Within r²SCAN+rVV10, amorphous HfO2 with 7.5 HBr nm⁻² adsorbed on the clean surface (1.20 nm² surface cell) (remark: a rebuilt layer, which a real surface needn't reach; one patch of a glass that a learned potential made) is found to have a valence-band maximum (VBM) of the upper half-slab on the absolute vacuum scale of -7.57 eV and a CBM of the slab's upper half vs. vacuum of -3.73 eV. Within r²SCAN+rVV10, the reaction H2 → H* + H* (dissociative adsorption) on Cu(111) surface, no adsorbates or surface termination groups (0.88 nm² surface cell) (remark: this method missed its lab check on barriers) is found to have a ΔE‡ (from the adsorbed state) of 0.37 eV, a TS energy vs. separated reactants of 0.33 eV, a backward reaction barrier of 0.68 eV and a max(E_j − E_i) over all states i and later states j of the reaction path of 0.37 eV.